First-principles data

spin-polarized r2SCAN+rVV10 on geometries relaxed without spin run on tetragonal (P4mm) KNbO3(001) sandwiched between SrO-terminated SrVO3(001) electrodes under short-circuit conditions, NbO2-terminated film of 17 cation planes, cubic perovskite SrVO3 electrodes coherently strained to the film, sharp interfaces, monodomain (remark: the same calculation in HSE06 missed its lab check; sensitive to the k-mesh; carriers spilled into the film in r2SCAN+rVV10, so barriers and fields reflect a pinned band edge, not the interface) finished: electron barrier (interface that the polarization points away from) = -0.25 eV, electron barrier (interface that the polarization points toward) = -0.37 eV, hole barrier (interface that the polarization points away from) = 2.22 eV, hole barrier (interface that the polarization points toward) = 2.34 eV
HSE06-D3(BJ)//r2SCAN+rVV10 run on NH2/NH-terminated β-Si3N4(0001) (6.0 NH2/nm², 6.0 NH/nm²), etch step (*N)2(*NH)SnF + HF(g) → (*N)2SnF2···*NH2 (HF adding across the Sn-N back bond (to *NH); Sn in place of the reacting Si atom), 1.50 nm² surface cell (remark: not checked against measurements) finished: adsorption energy before reaction (negative if bound) = -0.72 eV, reaction energy (from the separated reactants to the product) = -1.06 eV
r2SCAN-D4/SMD//B3LYP-D4 with no outer waters run on the aqueous equilibrium [Cu(H2O)6]²⁺ + CH4N2S ⇌ [Cu(CH4N2S)(H2O)5]²⁺ + H2O, ligand, in any protonation state: thiourea (remark: the same calculation in ωB97M-V/SMD missed its lab check; the method's mean absolute error on like measurements is 8.8 log units; a structure keeps a stray imaginary mode) finished: log10 of the binding constant at 25 °C = 5.1
r2SCAN+rVV10 run on bare Cu(111), bis(cyclopentadienyl)ruthenium adsorbed on a full inhibitor layer of acetylacetone (enol) (bound by Hacac → C5H7O2* + ½ H2; 2.7 per nm²), 1.48 nm² cell (remark: the inhibitors move aside, over an unknown barrier) finished: shortest distance from the molecule's H to the surface's Cu = 2.89 Å, height of the precursor's Ru above the undisturbed layer's top heavy atom = 1.2 Å, net Bader charge of the adsorbed molecule = -0.04 e
transition-state theory with Eckart tunneling on ωB97M-V//ωB97X-D3(BJ) run on the gas-phase ligand exchange MoO2Br2 + SiH3N(CH3)2 → MoO2(N(CH3)2)Br + SiH3Br (remark: not checked against measurements) finished: log10 of the rate constant in cm³ molecule⁻¹ s⁻¹ (100 °C, high-pressure limit) = -20.1, log10 of the rate constant in cm³ molecule⁻¹ s⁻¹ (200 °C, high-pressure limit) = -19.3, log10 of the rate constant in cm³ molecule⁻¹ s⁻¹ (300 °C, high-pressure limit) = -18.7, log10 of the rate constant in cm³ molecule⁻¹ s⁻¹ (400 °C, high-pressure limit) = -18.3
r2SCAN+rVV10 run on SiOCH model surface of methylated a-SiO2 (2.8 Si-CH3/nm², 1.4 OH/nm²), reaction O-H* + MoCp2H2 → O-MoH2(C5H5)* + CpH (MoCp2H2 = bis(cyclopentadienyl)dihydridomolybdenum), 1.45 nm² supercell (remark: this method missed its lab check on barriers; one patch of a glass that a learned potential made; the slab may have a lower form) finished: activation barrier (from the adsorbed state) = 1.82 eV, transition-state energy (relative to the separated reactants) = 0.93 eV
rev-vdW-DF2 run on reaction CH2N(a) → CH2(a) + N(a) on δ-Ni2Si(100), Ni termination, b < a < c axis convention (remark: not checked against measurements) finished: reaction energy (each species adsorbed separately) = 0.54 eV
r2SCAN+rVV10//rev-vdW-DF2 run on BHF2(a) → BHF(a) + F(a) on the W(110) facet (remark: the same calculation in rev-vdW-DF2 missed its lab check) finished: activation barrier from the adsorbed reactant = 0.36 eV, energy of the transition state relative to the gas-phase reactant = -1.20 eV